Computed values

Task: estimate the PBEsol result for NbRhPtCu in I-4m2.
Answer: formation energy -0.51 eV/atom

Task: estimate the N12 result for the (110) surface of CdO in Pm-3n (8.8 Å film).
Answer: ionization potential 5.41 eV

Task: estimate the PBEsol result for the Co2PtNi3Al6 (100) surface in P2/m (18.3 Å film).
Answer: work function 4.83 eV

Q: What does SOGGA give for the MgAg2Cu (110) surface in Fm-3m (6.7 Å film) (remark: doubtful: the k-mesh, or the interpolation on it, may be too coarse)?
A: The work function is 4.19 eV.

Q: What does r2SCAN+rVV10 give for Rb2PdBr4Cl2 in I4/mmm?
A: The formation energy is -1.40 eV/atom.

Q: What does HSE06 give for V_{Zr}^0 (site 2 of 2) in a sheet of Zr3TaSe8 (36-atom cell)?
A: The density of states within about 0.4 eV of the Fermi level is 0.253 states/eV per atom.

Task: estimate the r²SCAN result for La4AlGa3 in C2/m.
Answer: bulk modulus 58 GPa

Q: What does EV93 give for Hf3Zr4Sc5Co2Bi4 in Amm2?
A: The density of states within about 0.4 eV of the Fermi level is 0.829 states/eV per atom.